Simulation summary

- WMoO6 in R3m, no. 160: N12 elastic constant C33 205.0 GPa, elastic constant C44 31.90 GPa, Poisson's ratio (Hill average) 0.365, longitudinal speed of sound in a polycrystal 5.831 km/s, transverse speed of sound in a polycrystal 2.690 km/s, elastic Debye temperature 375.3 K
- TiCuGe in P-62m: PBEsol elastic constant C33 223.4 GPa, elastic constant C44 110.1 GPa, Poisson's ratio (Hill average) 0.269, longitudinal speed of sound in a polycrystal 5.997 km/s, transverse speed of sound in a polycrystal 3.371 km/s, elastic Debye temperature 462.2 K
- Hf2NbSe2Te4 in P3m1, no. 156: rVV10 elastic constant C33 45.27 GPa, elastic constant C44 13.84 GPa, Poisson's ratio (Hill average) 0.228
- KB2TaO6 in R-3, no. 148: PBEsol elastic constant C33 40.11 GPa, elastic constant C44 12.97 GPa, Poisson's ratio (Hill average) 0.236
- Zn2SeTe in P3m1, no. 156: LDA elastic constant C33 123.4 GPa, elastic constant C44 22.79 GPa, Poisson's ratio (Hill average) 0.305, longitudinal speed of sound in a polycrystal 4.135 km/s, transverse speed of sound in a polycrystal 2.191 km/s, elastic Debye temperature 252.5 K
- Sc2TiSnN in P4/mmm, no. 123: PBEsol elastic constant C33 278.9 GPa, elastic constant C44 77.28 GPa, Poisson's ratio (Hill average) 0.259, longitudinal speed of sound in a polycrystal 6.441 km/s, transverse speed of sound in a polycrystal 3.675 km/s, elastic Debye temperature 480.8 K
- YIr in P63/mmc, no. 194: PBEsol elastic constant C33 216.1 GPa, elastic constant C44 45.33 GPa, Poisson's ratio (Hill average) 0.348, longitudinal speed of sound in a polycrystal 4.045 km/s, transverse speed of sound in a polycrystal 1.953 km/s, elastic Debye temperature 232.2 K
- TiSiSb in P4/nmm: PBEsol elastic constant C33 230.2 GPa, elastic constant C44 109.8 GPa, Drude plasma energy (mean over directions) 3.946 eV, Drude plasma energy (in the basal plane) 4.493 eV, Drude plasma energy (along c) 2.518 eV, resistivity times mean free path, ρλ (mean over directions) 16.18 10⁻¹⁶ Ω m²
- Sn2In2STe4 in P-3m1, no. 164: LDA elastic constant C33 43.11 GPa, elastic constant C44 7.19 GPa, Poisson's ratio (Hill average) 0.358
- Ti4AgZn in P4/mmm, no. 123: PBEsol elastic constant C33 149.2 GPa, elastic constant C44 96.86 GPa, Drude plasma energy (mean over directions) 2.741 eV, Drude plasma energy (in the basal plane) 2.777 eV, Drude plasma energy (along c) 2.669 eV, resistivity times mean free path, ρλ (mean over directions) 18.10 10⁻¹⁶ Ω m²
- Nb2PtAl3 in P63/mmc, no. 194: PBEsol elastic constant C33 339.4 GPa, elastic constant C44 106.3 GPa, Poisson's ratio (Hill average) 0.247, longitudinal speed of sound in a polycrystal 6.242 km/s, transverse speed of sound in a polycrystal 3.616 km/s, elastic Debye temperature 480.3 K
- Sc2Zr2Cd in I4/mmm, no. 139: PBEsol elastic constant C33 107.1 GPa, elastic constant C44 55.98 GPa, Drude plasma energy (mean over directions) 3.263 eV, Drude plasma energy (in the basal plane) 3.638 eV, Drude plasma energy (along c) 2.337 eV, resistivity times mean free path, ρλ (mean over directions) 15.81 10⁻¹⁶ Ω m²
- ScZrV2P2 in I4mm, no. 107: PBEsol elastic constant C33 332.4 GPa, elastic constant C44 103.4 GPa, Poisson's ratio (Hill average) 0.252, longitudinal speed of sound in a polycrystal 7.392 km/s, transverse speed of sound in a polycrystal 4.256 km/s, elastic Debye temperature 571.4 K
- Sc2In2YN5 in R3m, no. 160: PBEsol0 elastic constant C33 393.2 GPa, elastic constant C44 102.2 GPa, Poisson's ratio (Hill average) 0.254, longitudinal speed of sound in a polycrystal 7.526 km/s, transverse speed of sound in a polycrystal 4.321 km/s, elastic Debye temperature 621.9 K
- Mn5Co in P-62m, no. 189: PBEsol elastic constant C33 601.6 GPa, elastic constant C44 154.7 GPa, Poisson's ratio (Hill average) 0.287, longitudinal speed of sound in a polycrystal 7.572 km/s, transverse speed of sound in a polycrystal 4.139 km/s, elastic Debye temperature 633.6 K
- ZnCu4S4Te in I-4, no. 82: PBEsol elastic constant C33 96.21 GPa, elastic constant C44 23.98 GPa, Poisson's ratio (Hill average) 0.422, longitudinal speed of sound in a polycrystal 4.510 km/s, transverse speed of sound in a polycrystal 1.657 km/s, elastic Debye temperature 211.4 K
- Cs2SeI4 in I4/mmm, no. 139: HSE06 elastic constant C33 11.64 GPa, elastic constant C44 3.98 GPa, Poisson's ratio (Hill average) 0.258, longitudinal speed of sound in a polycrystal 1.724 km/s, transverse speed of sound in a polycrystal 0.984 km/s, elastic Debye temperature 86.09 K
- Cu2STe in I-42d: PBEsol elastic constant C33 89.54 GPa, elastic constant C44 13.76 GPa, Poisson's ratio (Hill average) 0.453
- Zn2Al2Se5 in P-3m1, no. 164: PBEsol+D3(BJ) elastic constant C33 80.87 GPa, elastic constant C44 16.78 GPa, Poisson's ratio (Hill average) 0.295
- LaAu2ZnGe in I-4m2, no. 119: PBEsol elastic constant C33 120.3 GPa, elastic constant C44 35.30 GPa, Drude plasma energy (mean over directions) 4.686 eV, Drude plasma energy (in the basal plane) 5.096 eV, Drude plasma energy (along c) 3.733 eV, resistivity times mean free path, ρλ (mean over directions) 14.72 10⁻¹⁶ Ω m²
- Ba2SrCa7Zn2 in I4mm, no. 107: PBEsol elastic constant C33 25.57 GPa, elastic constant C44 13.20 GPa, Poisson's ratio (Hill average) 0.261, longitudinal speed of sound in a polycrystal 3.347 km/s, transverse speed of sound in a polycrystal 1.902 km/s, elastic Debye temperature 187.3 K
- K2SnTeO6 in R3: PBEsol elastic constant C33 83.95 GPa, elastic constant C44 22.72 GPa, Poisson's ratio (Hill average) 0.296, longitudinal speed of sound in a polycrystal 4.956 km/s, transverse speed of sound in a polycrystal 2.666 km/s, elastic Debye temperature 355.3 K
- KBaSrLa3Ca6 in I4mm, no. 107: PBEsol elastic constant C33 16.12 GPa, elastic constant C44 15.68 GPa, highest zone-centre vibration of the computed cell 157.1 cm⁻¹, energy of mixing from Ba2SrLa3Ca6 and K2SrLa3Ca6 in the I4mm structure 15.16 meV/atom, Poisson's ratio (Hill average) 0.266, longitudinal speed of sound in a polycrystal 3.010 km/s
- chalcopyrite BeSnAs2 in I-42d, no. 122: PBEsol elastic constant C33 108.1 GPa, elastic constant C44 52.44 GPa, Poisson's ratio (Hill average) 0.238, longitudinal speed of sound in a polycrystal 4.856 km/s, transverse speed of sound in a polycrystal 2.849 km/s, elastic Debye temperature 335.7 K